Compound  Case  Method  net rise of the SiF3 over the first 16.3 fs [Å]  net rise of the SiF3 over the first 35.8 fs [Å]  net rise of the SiF3 over the first 58.3 fs [Å]  net rise of the SiF3 over the first 91.3 fs [Å]  net rise of the SiF3 over the first 151.3 fs [Å]
H-passivated Si(111) (initially one H per top-layer Si) with HF added at a coverage of 3.5 nm⁻²  recoil ejection of SiF3 from the surface, kick along the outward normal to the group SiF3 as a whole, which has 1 Si-Si bond to the surface and whose Si lies 0.93 Å below the highest atom, 1.15 nm² cell at 0 K, one trajectory after a recoil of 4.498 eV  r²SCAN molecular dynamics  0.50  1.03  1.51  2.01  2.51